First-principles data

monoclinic C<sub>2</sub>H<sub>6</sub>O<sub>2</sub>N<sub>4</sub> (P2<sub>1</sub>/c) by r²SCAN+rVV10 shifted to the HSE06 gap → refractive index at long wavelengths 1.69, electronic permittivity 2.85, refractive index at 589 nm 1.71, birefringence at long wavelengths 0.293, birefringence at 589 nm 0.319, Abbe number 40
monoclinic PbHfSi<sub>2</sub>O<sub>7</sub> (C2) by r²SCAN shifted to the HSE06 gap with spin–orbit coupling → refractive index at long wavelengths 1.91, electronic permittivity 3.64, refractive index at 589 nm 1.94, birefringence at long wavelengths 0.073, birefringence at 589 nm 0.078, Abbe number 34
Sr3Pr2UP6 (C2/m) by r²SCAN+rVV10 shifted to the HSE06 gap → refractive index at long wavelengths 3.37, electronic permittivity 11.4, refractive index at 589 nm 3.78, birefringence at long wavelengths 0.255, birefringence at 589 nm 1.451, onset of direct absorption at 1 per μm 1.27 eV
monoclinic iron dititanate (C2/c) by r²SCAN+U shifted to the HSE06 gap → refractive index at long wavelengths 2.39, electronic permittivity 5.70, refractive index at 589 nm 2.82, birefringence at long wavelengths 0.061, birefringence at 589 nm 0.385, onset of direct absorption at 1 per μm 2.04 eV
rhombohedral NaNiP<sub>3</sub>O<sub>9</sub> (R3) by r²SCAN+U shifted to the HSE06 gap → refractive index at long wavelengths 1.54, electronic permittivity 2.37, refractive index at 589 nm 1.55, birefringence at long wavelengths 0.024, birefringence at 589 nm 0.025, Abbe number 72
pyrite-type platinum pernitride by r²SCAN shifted to the HSE06 gap → refractive index at long wavelengths 3.87, electronic permittivity 15.0, refractive index at 589 nm 4.52, onset of direct absorption at 1 per μm 2.73 eV, computed onset above band gap 0.28 eV, onset of direct absorption at 10 per μm 2.73 eV
double perovskite Sr<sub>2</sub>ErRuO<sub>6</sub> by r²SCAN shifted to the HSE06 gap → refractive index at long wavelengths 2.22, electronic permittivity 4.91, refractive index at 589 nm 2.36, birefringence at long wavelengths 0.024, birefringence at 589 nm 0.049, onset of direct absorption at 1 per μm 2.88 eV
Dy3CuSnS7 (P63) by r²SCAN shifted to the HSE06 gap → refractive index at long wavelengths 2.60, electronic permittivity 6.77, refractive index at 589 nm 2.78, birefringence at long wavelengths 0.018, birefringence at 589 nm 0.034, onset of direct absorption at 1 per μm 2.76 eV